## (10-10) α2-trititanium aluminide surface, slab thickness = 14.8 Å
PET-OMAD-S (machine-learned potential) results
surface formation energy: 2.1 J m⁻²

## Sn2HgSe3 (space group C2/c), Te substituting for Se (4-fold site), 1 in 12
revM11 results
remark: doubtful
theoretical largest E<sub>g</sub> near the Fermi energy: 4.934 eV
theoretical energy gap between occupied and unoccupied states: 4.934 eV

## wolframite-type MgWO4 (space group P2/c), Ag substituting for Mg, 1 in 4
DFT (r2SCAN) results
unit-cell parameter a: 4.742 angstrom
lattice parameter b: 5.786 angstrom
lattice parameter c: 4.948 angstrom
average distance from the impurity site to the 6 nearest atoms: 2.219 angstrom
relative change in volume per atom: 3.514 %

## orpiment (arsenic trisulfide), Bi-on-As substitution (BiAs) (site 2 of 2), 1-in-16 replacement
HSE06+D3(BJ) results
theoretical largest E<sub>g</sub> near the Fermi energy: 2.588 eV
theoretical energy gap between occupied and unoccupied states: 2.588 eV
expt.: undoped As2S3 (monoclinic, P21/c): band gap 2.5 eV

## (0 1 0) Au<sub>8</sub>CuGe<sub>2</sub> surface (space group No. 12), slab thickness = 16.0 Å
HISS results
theoretical band-gap energy: 0.0 eV

## Co<sub>2</sub>Pt (space group No. 141)
DFT (PBEsol) results
magnetization M: 1.3 μB per atom

## (11-20) IrCo<sub>4</sub>Ag<sub>3</sub> surface (space group No. 156), slab thickness = 4.0 Å
BLYP results
magnetization M: 1.0 μB per atom

## CsHg<sub>2</sub>InSe<sub>4</sub> (space group No. 23)
hybrid DFT (HSE06) results
formation energy: -0.7 eV per atom

## (11-20) Zr<sub>2</sub>GaN surface (space group No. 160), slab thickness = 4.8 Å
DFT-LDA results
remark: doubtful: it includes the strain energy of another functional's geometry
surface formation energy: 2.0 J m⁻²

## (10-10) La<sub>3</sub>AuAl<sub>3</sub>Si<sub>2</sub> surface (space group No. 189), slab thickness = 18.7 Å
mBEEF results
remark: doubtful: it includes the strain energy of another functional's geometry
surface formation energy: 0.8 J m⁻²

## RuRhAlSi (space group No. 216)
hybrid DFT (HSE06) results
density of states within about 0.4 eV of the Fermi energy: 0.218 states/eV per atom

## PaO2 (space group Fm-3m), (110) surface, 7.6 Å film
r²SCAN-L results
density of states within about 0.2 eV of the Fermi energy: 1.267 states/eV per atom

## (0 1 0) W<sub>2</sub>Ga<sub>2</sub>Al<sub>7</sub> surface (space group No. 12), slab thickness = 4.1 Å
hybrid DFT (HSE06) results
remark: doubtful: it includes the strain energy of another functional's geometry
surface formation energy: 1.6 J m⁻²

## (1 1 0) Pt<sub>4</sub>Pd<sub>4</sub>Bi surface (space group No. 139), slab thickness = 12.0 Å
DFT (r2SCAN) results
surface formation energy: 1.9 J m⁻²

## Co<sub>10</sub>Ni<sub>5</sub>Pt (space group No. 71)
DFT (PBEsol) results
magnetization M: 1.3 μB per atom

## Pd<sub>13</sub>Al<sub>9</sub> (space group No. 164)
DFT (r2SCAN) results
density of states within about 0.4 eV of the Fermi energy: 0.295 states/eV per atom

## Pd<sub>4</sub>AgAu<sub>2</sub> (space group No. 15)
PET-OMAD-S (machine-learned potential) results
mean atomic volume: 15 Å³ per atom

## Fe5Al8 (space group I-43m)
BEEF-vdW results
remark: doubtful: it includes the strain energy of another functional's geometry
formation energy: -0.3 eV per atom

## (11-20) Zr<sub>2</sub>PtPdGa<sub>2</sub> surface (space group No. 187), slab thickness = 8.9 Å
DFT (r2SCAN) results
surface formation energy: 1.9 J m⁻²

## Sc₂SeSTe (space group Cm, No. 8)
hybrid DFT (HSE06) results
theoretical band-gap energy: 0.9 eV

## Nb2CN (space group Cmc21), (110) surface, 4.1 Å film
DFT (r2SCAN) results
E<sub>vac</sub> − E<sub>F</sub>: 2.8 eV

## Ba<sub>3</sub>SrTa<sub>2</sub>O<sub>9</sub> (space group No. 176), neutral vacancy on the Ba sublattice (VBa) (12-fold site), 30-atom simulation cell, with respect to the elemental phases
DFT-LDA results
remark: doubtful: it includes the strain energy of another functional's geometry
ΔE<sub>f</sub>: 10.1 eV

## MgPt<sub>2</sub>In (space group No. 139)
hybrid DFT (HSE06) results
density of states within about 0.4 eV of the Fermi energy: 0.226 states/eV per atom

## Hf<sub>2</sub>FeIr<sub>2</sub>CuGa<sub>2</sub> (space group No. 115)
r²SCAN+rVV10 results
density of states within about 0.4 eV of the Fermi energy: 0.521 states/eV per atom
spin polarisation of the electronic states near the Fermi level: 2.71 %
highest spin magnetic moment among all atomic sites: 1.629 Bohr magnetons